First-principles data

When the recoil ejection of Ge from the surface of bare Ge(111), with adatoms and rest atoms (2×2) (kick along the outward normal to the Ge atom, which has 3 Ge-Ge bonds to the surface and lies 0.73 Å below the highest atom, 1.66 nm² cell at 0 K) is calculated with PBEsol on r²SCAN geometries (remark: the same calculation in r2SCAN missed its lab check on differences between elements' cohesive energies), the neutral Ge removal energy at frozen geometry is 5.34 eV. When the gas-phase ion-pair formation e⁻ + Hf(OiPr)4 → Hf(OiPr)3⁺ + OiPr⁻ + e⁻ is calculated with ωB97M-V//ωB97X-D3(BJ) (remark: not checked against measurements), the thermochemical onset at 0 K is 9.16 eV.